Neutral interstitial O in Ga2Cu5Mg (#123) (32-atom simulation cell, with respect to the elemental phases) was studied in r2SCAN+D3(BJ) (remark: doubtful: it includes the strain energy of another functional's geometry), where its energy of formation equals -2.10 eV.
Within r²SCAN, AuTi4AsN2 (#187) is found to have an a-axis lattice constant of 3.104 Å, a cell length c of 12.55 Å, a density of 7.791 g/cm³, a mean nearest-neighbour (NN) spacing of 2.254 Å and a separation of the closest pair of atoms of 2.091 Å.
The (010) surface of PdNiGeSi (Pmc21) (17.8 Å film) was studied in r²SCAN, where its D(E) averaged from about 0.2 eV below to about 0.2 eV above EF equals 0.409 states/eV per atom.
A Cl dopant on an O site (2-fold site) in V3SrO7 (#59) (with 7.14% chlorine) was studied in HSE, where its a-axis lattice constant equals 5.351 Å, its unit-cell parameter b equals 10.47 Å, its cell length c equals 5.798 Å, its mean nearest-neighbor distance dNN of the dopant site equals 2.292 Å and its per-atom volume change ΔV/V0 equals 5.508 %.
Ni5Mo(10-10) surface (#189) (7.5 Å slab) was studied in HSE, where its work function Φ equals 4.80 eV.
A Pt dopant on a Ge site in perovskite ZnGeO3 (#62) (sublattice concentration 1/8) was studied in TM (remark: doubtful: it includes the strain energy of another functional's geometry), where its ΔE_sub equals 3.97 eV.
PuRb2Cl6(10-10) surface (#164) (12.5 Å slab) was studied in GGA-PBEsol, where its calculated band-gap energy equals 0.33 eV.
Within HSE, InSc6YSiN7 (#2) (middle dopant pair) (remark: doubtful: it includes the strain energy of another functional's geometry) is found to have an energy of the pair relative to the two isolated defects of -0.759 eV.
A Cr dopant on a Nb site in Nb2O5 (#12) (sublattice concentration 1/8) was studied in GGA-PBEsol, where its calculated HOMO-LUMO energy gap ΔEHL equals 0.642 eV.
ordered ScZrSe2.5S0.5 (#6) was studied in r²SCAN, where its density equals 4.847 g/cm³, its mean nearest-neighbour (NN) spacing equals 2.660 Å, its a-axis lattice constant equals 6.553 Å, its unit-cell parameter b equals 6.402 Å, its cell length c equals 6.562 Å and its angle between the a and c axes of the conventional cell equals 119.5 °.
Within GGA-PBEsol, a Ga dopant on a B site in Fe2B (#140) (with 12.5% gallium) is found to have a D(E) averaged from about 0.4 eV below to about 0.4 eV above EF of 0.862 states/eV per atom, a spin polarization near EF of -11.13 %, a net spin magnetic moment per cell of 27.85 μ_B and a maximum site-projected spin moment of 1.844 μ_B.
Within GGA-PBEsol, a (010) film of NbW2TiO8 (roughly 10 angstroms thick, using the ordered phase's crystallographic axes, outermost oxygen atoms replaced by selenium) is found to have a work function Φ of 4.75 eV.
Within GGA-PBEsol, NaIBr3 (#2) is found to have a mean atomic volume of 34.4 Å^3/atom.
GaPbF5 (#15) was studied in r²SCAN (remark: doubtful: it relaxed to a cell whose proportions differ from the given one's by over 8%), where its harmonic average of the effective mass of holes over crystal directions equals 3.511 mₑ.
Within DFT-LDA, Ni2Pt(100) surface (#12) (15.4 Å slab) is found to have a work function Φ of 4.82 eV.
A (101) film of Sr2Sb2Te (about 12 Å thick (on the ordered crystal's own axes), with As for the outermost Sb) was studied in r²SCAN, where its calculated band-gap energy equals 0.00 eV.
An Au dopant on a Rh site in Pt3Rh (#139) (sublattice concentration 1/8) was studied in mBEEF (remark: doubtful: it includes the strain energy of another functional's geometry), where its ΔE_sub equals 0.58 eV.
Within HISS, the (100) surface of Cu2NiAsS4 (I-42m) (10.4 Å film) (remark: doubtful) is found to have a conduction band minimum below the vacuum level of 5.36 eV.
Within r2SCAN+D3(BJ), a Bi dopant on a Te site (site 5 of 7) in ordered Hf0.25Zr0.75Se0.25Te1.75 (#6) (sublattice concentration 1/14) is found to have an a-axis lattice constant of 6.831 Å, a unit-cell parameter b of 3.946 Å, a cell length c of 13.35 Å, a mean dopant–neighbour distance over the 3 closest atoms of 2.998 Å and a per-atom volume change ΔV/V0 of -1.021 %.
Within HSE, Rh2PbSnBa2Ge4 (#38) is found to have a D(E) averaged from about 0.4 eV below to about 0.4 eV above EF of 0.336 states/eV per atom, a highest Gamma-point phonon wavenumber of the calculated cell of 211.4 1/cm and a ΔH_mix relative to BaSnRhGe2 (I4mm) and BaPbRhGe2 (I4mm) of -0.786 meV per atom.
A neutral Si-on-Pd antisite in HfPdSi (Pnma) (24-atom cell, from the pure elements) was studied in r²SCAN, where its energy of formation equals 2.02 eV.
Within r2SCANh, ordered CuAl0.5In0.25Ga0.25O2 (#12) is found to have a calculated band-gap energy of 2.41 eV.
Within r²SCAN, ZrSc2YSb2 (#107) is found to have an a-axis lattice constant of 4.223 Å and a cell length c of 16.17 Å.
Er (P63/mmc) was studied in HSE, where its D(E) averaged from about 0.2 eV below to about 0.2 eV above EF equals 0.589 states/eV per atom, its spin polarization near EF equals -11.65 % and its maximum site-projected spin moment equals 3.442 μ_B. In the lab, Er (P63/mmc) shows an ordered moment of 9 μB (hcp, for Er, neutron diffraction).